* reaction C₂H₄* + O* → CH₂CH* + OH* on the Mo(111) surface: rev-vdW-DF2 r(C···H) of the scissile bond in the transition structure 1.49 Å, forming H-O bond distance at the TS 1.25 Å, magnitude of the TS imaginary frequency with the slab atoms held fixed 1506 cm-1, Bader charge on the adsorbate in the transition state (net) -1.62 e, zero-point energy correction to the forward activation energy -0.15 eV
* entrance-channel complex of the gas-phase HfI₄ + N₂H₄ → Hf(NH₂NH)I₃ + HI protolysis, singlet state: ωB97X-D3(BJ) r_Hf–I (bond cleaved in the reaction) 2.77 Å, Hf-I Mayer bond order (bond broken by the reaction) 0.95, r_H–N (bond cleaved in the reaction) 1.01 Å, H-N Mayer bond order (bond broken by the reaction) 0.94, Hf-N internuclear distance for the bond formed in going from reactants to products 2.33 Å, Mayer bond order of the new Hf–N bond made by the reaction 0.82
* gaseous Mo(NMe2), name: (dimethylamido)molybdenum: ωB97X-D3(BJ) Mo-N internuclear distance 1.964 Å
* B1 magnesia, phosphorus substituting for oxygen, μ_tot(q = +4) = 1 μB, μ_tot(q = +3) = 0 μB: HISS (remark: it has rearranged away from the named sites; one charge is never the lowest (negative U); an unsure charge correction; such values missed their lab check) free-to-bound emission linewidth at 0 K (electron capture in charge state +4) 0.74 eV
* ruthenium aluminide in Pm3̄m, copper atoms randomly occupying ruthenium lattice sites, 6% of Ru sites, equivalent to 2.8 per 100 total lattice sites, no thermal vibrations, isotropic average: LDA + Kubo-Greenwood on PBEsol geometries (remark: not checked against measurements) residual resistivity ρ0 11.9 μΩ cm, residual resistivity per unit defect concentration 4.2 μΩ cm per % of sites
* intermediate in the gas-phase ligand-exchange reaction MoF₅ + Al(CH₃)₃ → Mo(CH₃)F₄ + Al(CH₃)₂F, doublet, with both the old and the new bonds, off the path: ωB97X-D3(BJ) r_Mo–F (bond cleaved in the reaction) 2.20 Å, Mo-F Mayer bond order (bond broken by the reaction) 0.28, r_Al–C (bond cleaved in the reaction) 2.45 Å, Al-C Mayer bond order (bond broken by the reaction) 0.20, Mo-C internuclear distance for the bond formed in going from reactants to products 2.15 Å, Mayer bond order of the new Mo–C bond made by the reaction 1.05
* 4H-silicon carbide, iridium substituting for silicon, 4H structure, h site of the Si sublattice, defect charge +1, 1 × 10^20 defects per cm³, scattering by free carriers omitted: HSE06 (partly with r²SCAN force constants) + T-matrix and Boltzmann transport (remark: the same calculation in r2SCAN missed its lab check on dopants that give free carriers; the defect's scattering is probably a little low; from a small supercell, whose images affect the defect strongly) lattice thermal conductivity perpendicular to the c axis at 300 K 151 W/(m K), κph(300 K) along c 132 W/(m K)
* adatom of titanium on the FeB-type TiSi(001) surface terminated by both Si and Ti atoms, bulk-terminated, minimum-surface-energy termination: PBEsol (remark: the same calculation in r2SCAN missed its lab check on pure metals' adatoms; its lowest form is Ti on Si's site plus Si adatom; a lower path may exist; uses lower magnetic states in which it wasn't relaxed; this ideal face wouldn't be stable in equilibrium) diffusion barrier Em perpendicular to [010] 2.17 eV, diffusion activation energy normal to [010], including the defect formation energy, for the stoichiometric crystal at 300 °C 3.75 eV, migration barrier across [010] relative to the lowest metastable state on the path 1.99 eV
* amorphous oxide with a metal composition of In:Ga:Zn = 1:1:2, O atom (bonded to 1 In, 1 Ga and 2 Zn; 3.83 Å from the defect) at interstitial H (charge +1; as a hydroxyl; nearest metals Ga at 2.3 Å, Zn at 2.4 Å, Ga at 2.7 Å, Zn at 2.9 Å and Ga at 3.6 Å): r2SCAN (remark: such values missed their lab check; a learned potential made the glass; the sign means little, as η is near 1) ¹⁷O C_Q -1.79 MHz, EFG asymmetry parameter η 0.92
* lone Cu adatom on 1.5% biaxially compressed Rh(111): PBEsol (remark: the same calculation in r2SCAN+rVV10 missed its lab check on metal adatoms) Eb of the adatom relative to the free atom (negative = bound) -3.400 eV
* amorphous HfO₂ with 6.7×10¹⁴ OH/cm², reaction O-H* + HfCp2Cl2 → O-Hf(C5H5)2Cl* + HCl (HfCp2Cl2 = dichlorobis(cyclopentadienyl)hafnium) at a full inhibitor layer of (dimethylamino)trimethylsilane (bound by SiMe3(NMe2) + H* → SiC3H9* + C2H7N; 2.5 per nm²), surface cell area 1.19 nm², p = 10 Pa: transition-state theory on rev-vdW-DF2//r²SCAN+rVV10 (remark: not checked against measurements; one patch of a glass that a learned potential made; with estimated vibrations) log₁₀ of the net reaction rate per surface site (s⁻¹) at 150 °C, side reactions ignored -19.3, log₁₀ of the net reaction rate per surface site (s⁻¹) at 250 °C, side reactions ignored -15.4, log₁₀ of the net reaction rate per surface site (s⁻¹) at 350 °C, side reactions ignored -12.7
* first transition state in the aqueous cleavage of the Si-H bond of Si-H at a corner of a ten-atom cage cut from silicon and capped with H, as on a (111) face (a cluster model of silicon) by water, 3 further explicit waters, in pure water, associative path; at this point: Si-O forms and 2 H transfers: B3LYP-D4/C-PCM d(Si–H) for the bond to the leaving group 1.497 Å, magnitude of the imaginary frequency ν‡ 356 cm-1, length of the forming Si–O bond 1.886 Å, ∠(incoming group···central atom–leaving group) 91 °
* bare Ru(0001), reaction RuO4 → RuO3* + O* at a full inhibitor layer of hexanethiol (bound by HexSH → C6H13S* + ½ H2; 5.7 per nm²), less one molecule per cell,, 1.57 nm² cell: r²SCAN+rVV10 (remark: not checked against measurements) ΔEr for forming the adsorbed products from the non-interacting reactants -4.53 eV
* polar orthorhombic (Pca21) Hf0.5Zr0.5O2 with Ga on 6.25% of the cation sites and compensating vacancies on 1.56% of the O sites, clamped to the polar phase's (001) plane at +1% biaxial strain, in its own lowest orientation, one quasi-random Hf15Zr15Ga2O63 cell: r²SCAN+rVV10 volume per cation site 33.64 Å3, average biaxial film stress σf (compressive negative) 2.3 GPa
* BCl₃ on hydroxylated wz-ZnO(0001) with 5.6 nm⁻² bridging OH, coverage 0.92 per nm², reacted: split into BCl (on O) and 2 × Cl (on Zn), 2 B-Cl bonds opened: rev-vdW-DF2//r²SCAN+rVV10 (remark: not checked against measurements; the slab has an unscreened polarization field; other products may be lower) reactive adsorption energy E_ads vs. gas-phase adsorbate (more negative = stronger binding) -4.80 eV
* amorphous indium-zinc oxide (5:1 In:Zn), In atom (bonded to 5 O; to 6 O without the defect; 2.61 Å from the defect) at an O vacancy holding two H (charge +2; as one H on metal and a hydroxyl; the missing O was bonded to 4 In and 1 Zn; nearest metals Zn at 2.0 Å, In at 2.3 Å, In at 2.6 Å, In at 2.7 Å and In at 2.8 Å): LAK on r²SCAN geometries (remark: such values missed their lab check, which had only other elements; a learned potential made the glass) nuclear quadrupole interaction constant C_Q(¹¹⁵In) -212 MHz
* amorphous oxide with a metal composition of In:Ga:Zn = 1:2:1, O atom (neighbours Ga at 1.83 Å (which has 4 O), Ga at 1.85 Å (3 O), Zn at 2.04 Å (4 O); 2.93 Å from the defect) at an O vacancy (charge +1; the missing O was bonded to 1 In and 2 Ga; nearest metals Ga at 1.8 Å, Ga at 2.3 Å, In at 3.3 Å, In at 3.3 Å and Ga at 3.5 Å): r2SCAN (remark: not checked against measurements; a learned potential made the glass; this form is never the stable one in HSE06) isotropic ¹⁷O hyperfine constant a_iso -41.7 MHz, principal value of A(¹⁷O) with the smallest magnitude -31.4 MHz, ¹⁷O HFC tensor principal value of intermediate magnitude -31.9 MHz, principal ¹⁷O hyperfine coupling constant of largest magnitude -61.8 MHz
* the gas-phase reaction CHCCHCO → CHCCH + CO: optB88-vdW//PBE0-D3(BJ) (remark: not checked against measurements) heat of reaction, ΔH, at 298 K 234.1 kJ/mol
* gaseous Sr(OH), name: hydroxostrontium: binary-encounter-Bethe (BEB) theory on Hartree-Fock orbitals with an ωB97M-V threshold (remark: not checked against measurements) electron-impact total ionization cross section (TICS) at 8 eV 2.69 Å², electron-impact total ionization cross section (TICS) at 10 eV 3.78 Å², electron-impact total ionization cross section (TICS) at 12 eV 4.57 Å², electron-impact total ionization cross section (TICS) at 15 eV 5.53 Å², electron-impact total ionization cross section (TICS) at 20 eV 6.53 Å², electron-impact total ionization cross section (TICS) at 30 eV 7.28 Å²
* gas-phase dissociation Ti(C5Me5)(OMe) → Ti(OMe) + C5Me5: PBE0-D3(BJ)//ωB97X-D3(BJ) (remark: not checked against measurements; a ground state's spin is unsure) BDE(0 K) 4.25 eV
* gas-phase dissociative ionization e⁻ + HfH(NMe2) → Hf(NMe2) + H⁺ + 2 e⁻: PBE0-D3(BJ)//ωB97X-D3(BJ) (remark: not checked against measurements; the spin-orbit correction may lower a closed shell slightly too much) 0 K thermochemical threshold energy 16.49 eV
* gaseous SiBrI3: PBE0-D3(BJ) magnitude of the electric dipole moment, μ 0.27 D, HOMO energy level -7.74 eV, calculated HOMO/LUMO gap, ΔE(H-L) 5.27 eV, E_ZPE 11.5 kJ/mol, standard entropy S° at 298 K 407 J/(mol K)
* gaseous VI4, name: vanadium tetraiodide: r²SCAN-D4//ωB97X-D3(BJ) (remark: not checked against measurements; the double hybrid and the other functionals disagree) vertical ionization energy 7.69 eV, adiabatic ionisation energy 7.84 eV
* clean TiN(100), C atom (bonded to 3 H and Al) of intact adsorbed AlMe2Cl, adsorbed at a surface density of 0.86 × 10¹⁴ per cm²: r²SCAN on r²SCAN+rVV10 geometries initial-state Bader charge of C (no core hole) -0.70 e, Bader charge on core-ionised C, counting the hole's positive charge -1.42 e, extra electrons in the adsorbate's Bader volumes with the core hole relative to the ground state (overestimate of charge transfer) 0.39